Computed values

When Sr2P2S6 (space group P21/c) is calculated with r²SCAN, the strontium electric field gradient (Vzz) is -1.87 ×10²¹ V/m², the Sr quadrupolar asymmetry parameter ηQ is 0.36, the Sr quadrupolar coupling constant CQ (absolute value) is 13.8 MHz, the highest ν_NQR(Sr) is 2.27 MHz, the phosphorus electric field gradient (Vzz) is 0.80 ×10²¹ V/m² and the P quadrupolar asymmetry parameter ηQ is 0.66.

We ran r2SCAN+rVV10 on rhombohedral Ti2PS2 (space group R-3m) and found that its sulfur electric field gradient (Vzz) is -0.91 ×10²¹ V/m², its S quadrupolar asymmetry parameter ηQ is 0.00, its S quadrupolar coupling constant CQ (absolute value) is 1.52 MHz and its highest ν_NQR(S) is 0.762 MHz.

When monoclinic Pd2RhCa8 (space group Cm) is calculated with r²SCAN, the rhodium electric field gradient (Vzz) is 2.77 ×10²¹ V/m², the Rh quadrupolar asymmetry parameter ηQ is 1, the palladium electric field gradient (Vzz) is -7.30 ×10²¹ V/m², the Pd quadrupolar asymmetry parameter ηQ is 0.37, the Pd quadrupolar coupling constant CQ (absolute value) is 116 MHz and the highest ν_NQR(Pd) is 34.0 MHz.

We ran r²SCAN on hexagonal Mg3BN3 (space group P63/m) and found that its magnesium electric field gradient (Vzz) is -1.74 ×10²¹ V/m², its Mg quadrupolar asymmetry parameter ηQ is 0.80, its Mg quadrupolar coupling constant CQ (absolute value) is 8.37 MHz, its highest ν_NQR(Mg) is 2.29 MHz, its boron electric field gradient (Vzz) is 2.40 ×10²¹ V/m² and its B quadrupolar asymmetry parameter ηQ is 0.00.